DFT results

According to HSE06, interstitial K in cubic Sc2O3 (Ia-3) (remark: this charge state isn't settled) has a nearest-neighbour K–O distance, charge state -1 of 2.33 Å.
According to HSE06, the point defect K_Hf in HfZrO₄ (HZO) (P1̄) (alloy with ordered site occupancies) has a nearest-neighbour K–O distance, charge state +1 of 2.33 Å, an off-centre displacement of the K atom at charge +1 of 0.76 Å, a nearest-neighbour K–O distance, charge state -1 of 2.31 Å, an off-centre displacement of the K atom at charge -1 of 0.20 Å, a nearest-neighbour K–O distance, charge state -3 of 2.31 Å and an off-centre displacement of the K atom at charge -3 of 0.12 Å.